| Crystal | Symmetry | Case | Method | Remark | Surface formation energy [J m-2] |
|---|---|---|---|---|---|
| La2Zr3Zn2 | R3m | (11-20) surface, 7.6 Å film | MACE-MPA-0 (machine-learned potential) | - | 0.97 |
| Pb3 S2 Se1(0 0 1) surface | Immm, No. 71 | 12.7 Å film | HISS | doubtful: it includes the strain energy of another functional's geometry | 0.29 |
| Al4 Rh3(10-11) surface | R-3m, No. 166 | 10.7 Å film | HSE | doubtful: it includes the strain energy of another functional's geometry | 1.94 |
| Cu1 Hg1 In1 Te3(0 1 0) surface | Cm, No. 8 | 11.1 Å film | WC | doubtful: it includes the strain energy of another functional's geometry | 0.29 |
| PtGe2 | Fm-3m | (111) surface, 10.4 Å film | TM | doubtful: it includes the strain energy of another functional's geometry | 0.80 |
| As2 Ba1 Cd1 Sr1(1 0 0) surface | Cmc2_1, No. 36 | 6.7 Å film | TM | doubtful: it includes the strain energy of another functional's geometry | 0.94 |
| Ca1 Ir1 Ni1 P2(1 0 0) surface | I-4m2, No. 119 | 7.9 Å film | TM | doubtful: it includes the strain energy of another functional's geometry | 1.30 |
| Ni2 P1 Si1 Y1(1 0 0) surface | I4mm, No. 107 | 7.7 Å film | WC | doubtful: it includes the strain energy of another functional's geometry | 1.91 |
| Ca2 F1 P1(0 1 0) surface | Pmmn, No. 59 | 8.5 Å film | SevenNet-l3i5 (machine-learned potential) | - | 0.68 |
| TiMoSi | Pnma | (001) surface, 8.0 Å film | PET-OMAD-S (machine-learned potential) | - | 2.53 |
| Au1 Hf3 Sb2 Zr3(10-10) surface | P-62m, No. 189 | 6.7 Å film | r²SCAN+SOC | doubtful: it includes the strain energy of another functional's geometry | 1.77 |
| Zr2Pt2AlBi | I-42d | (110) surface, 4.5 Å film | r²SCAN | - | 1.62 |
| Au5 Cu2(0 0 1) surface | C2/c, No. 15 | 10.9 Å film | PET-OMAD-S (machine-learned potential) | doubtful: the cells may differ in a second way, such as a distortion that only some of them made, so their differences needn't come from the stated change | 1.21 |
| Ba1 Cu1(11-20) surface | R-3m, No. 166 | 4.4 Å film | GGA-PBEsol | - | 0.58 |
| NbIr | Pmma | (100) surface, 13.7 Å film | r²SCAN | - | 2.25 |
| Al1 W1(1 1 0) surface | P4/nmm, No. 129 | 11.5 Å film | r²SCAN+SOC | - | 2.11 |
| Cu3 La2 O6 Y1(1 1 0) surface | C2/m, No. 12 | 3.6 Å film | SevenNet-0 (machine-learned potential) | - | 0.63 |
| La1 Zn4(1 0 0) surface | Cmcm, No. 63 | 6.2 Å film | HSE | doubtful: it includes the strain energy of another functional's geometry | 1.05 |
| Ga1 La3 Zn2(1 0 0) surface | Cmmm, No. 65 | 5.2 Å film | mBEEF | doubtful: it includes the strain energy of another functional's geometry | 0.77 |
| Al1 Ge1 Sc1(1 0 0) surface | C2/m, No. 12 | 16.4 Å film | DFT-LDA | doubtful: it includes the strain energy of another functional's geometry | 1.20 |
| CaYPt2 | Fm-3m | (110) surface, 4.9 Å film | r²SCAN | - | 0.92 |
| As1 Ba1 F1(0 1 0) surface | C2/m, No. 12 | 6.7 Å film | rev-vdW-DF2 | doubtful: it includes the strain energy of another functional's geometry | 0.46 |
| Fe2 Ge1(1 0 0) surface | I4/mmm, No. 139 | 7.6 Å film | HISS | doubtful: it includes the strain energy of another functional's geometry | 1.16 |
| Ga1 Rh1 V2(1 0 0) surface | I4/mmm, No. 139 | 6.2 Å film | r²SCAN | - | 2.39 |
| Hf1 S4 W1(1 0 0) surface | P2_1, No. 4 | 11.3 Å film | GGA-PBEsol | - | 0.65 |
| Cd1 S1 Te2 Zn2(11-20) surface | P3m1, No. 156 | 4.2 Å film | r²SCAN+SOC | doubtful: it includes the strain energy of another functional's geometry | 0.28 |
| YTaGe | P4/nmm | (100) surface, 8.0 Å film | vdW-DF3-opt1 | doubtful: it includes the strain energy of another functional's geometry | 1.98 |
| Cr5 V1(0 1 0) surface | Cmmm, No. 65 | 12.0 Å film | DFT-LDA | doubtful: it includes the strain energy of another functional's geometry | 3.81 |
| Cr1 Rh3(0001) surface | P6_3/mmc, No. 194 | 4.2 Å film | mBEEF | doubtful: it includes the strain energy of another functional's geometry | 1.94 |
| Ga1 Se2 Y1(11-20) surface | R-3m, No. 166 | 8.1 Å film | r²SCAN | - | 0.63 |
| Cd1 Se5 Sn4(1 0 0) surface | I4/m, No. 87 | 9.3 Å film | WC | doubtful: it includes the strain energy of another functional's geometry | 0.44 |
| Al4 Co1 Ni2(1 0 0) surface | C2/m, No. 12 | 8.8 Å film | GGA-PBEsol | - | 1.68 |